Q: What does HSE06 give for Sn2OF2 in P42/nmc?
A: The computed least direct gap is 3.24 eV, the computed band gap with spin-orbit coupling is 3.06 eV and the computed least direct gap with spin-orbit coupling is 3.23 eV.

Task: estimate the HSE06 result for BaAg₂HfSe₄ in I222.
Answer: computed least direct gap 1.84 eV, computed band gap with spin-orbit coupling 1.45 eV and computed least direct gap with spin-orbit coupling 1.84 eV

Q: What does HSE06 give for Cu₃O₂(SO₄) in P2₁?
A: The computed least direct gap is 2.70 eV.

Task: estimate the HSE06 result for Sr₂CaAlO₄F in Fmmm.
Answer: computed least direct gap 6.49 eV and computed band gap with spin-orbit coupling 6.10 eV

Q: What does HSE06 give for LiSrP₃O₉ in P1̄?
A: The computed least direct gap is 7.66 eV and the computed band gap with spin-orbit coupling is 7.64 eV.

Q: What does r²SCAN+U give for CsSrCrO4 in P21/m?
A: The computed least direct gap is 0.54 eV.

Q: What does HSE06 give for BiCuRuO₅ in C2/c?
A: The computed least direct gap is 0.53 eV, the computed band gap with spin-orbit coupling is 0.41 eV and the computed least direct gap with spin-orbit coupling is 0.46 eV.

Task: estimate the HSE06 result for BaV(SO₄)₂ in R3̄.
Answer: computed least direct gap 4.79 eV

Q: What does HSE06 give for ScUS₃ in Cmcm?
A: The computed least direct gap is 0.17 eV.

Task: estimate the HSE06 result for SrMg₂ReN₄ in Pmn2₁.
Answer: computed least direct gap 1.22 eV

Q: What does r2SCAN give for BaAl₂GeO₆ in C2/c?
A: The computed least direct gap is 4.90 eV.

Task: estimate the HSE06 result for C₁₂H₈O₁₄Sr₂ in P1̄.
Answer: computed least direct gap 3.92 eV and computed band gap with spin-orbit coupling 3.89 eV

Task: estimate the HSE06 result for NaTl₂Sc₃F₁₂ in R3̄m.
Answer: computed least direct gap 6.62 eV, computed band gap with spin-orbit coupling 6.30 eV and computed least direct gap with spin-orbit coupling 6.40 eV

Task: estimate the HSE06 result for K₃Ac₂InS₆ in C2/m.
Answer: computed least direct gap 2.98 eV, computed band gap with spin-orbit coupling 2.90 eV and computed least direct gap with spin-orbit coupling 2.90 eV

Q: What does r²SCAN+U give for Cu2Fe3Sb(PO4)6 in P1?
A: The computed least direct gap is 1.34 eV and the computed band gap with spin-orbit coupling is 1.26 eV.

Q: What does HSE06 give for TlCu2TeCl8 in P-1?
A: The computed least direct gap is 0.76 eV and the computed band gap with spin-orbit coupling is 0.71 eV.